DFT results

MgPrGa (P-62m)
functional: HSE06
theoretical band-gap energy: 0.00 eV

UCu2Ge2 (I4/mmm)
functional: HSE06
theoretical band-gap energy: 0.00 eV
observed: band gap = 0 eV (ThCr2Si2 type, a metal, no gap)